Calculated properties

| Compound | System | Method | Remark | q$_{IAO}$(Ge) in the ground state [e] |
|---|---|---|---|---|
| fully strained Si$_{0.5}$Ge$_{0.5}$ on Si(001) | Ge atom (bonded to 1 Si at 2.41 Å and 2 Ge at 2.46 to 2.53 Å; 2.0 Å from the defect's centre; 2.0 Å into the Si0.5Ge0.5 from the interface) at a Si vacancy (charge -1; spin moment 1 μB; 0.7 Å into the Si0.5Ge0.5 from the interface) in a stack | DFT-HSE06 | one small model of the interface | -0.15 |